First-principles data

According to r²SCAN, a pair of Pt_Ta and Ta_Pt antisite defects in orthorhombic Pt2Ta (Cmcm, #63) (charge: 0) has a formation energy of a close antisite pair of 2.99 eV.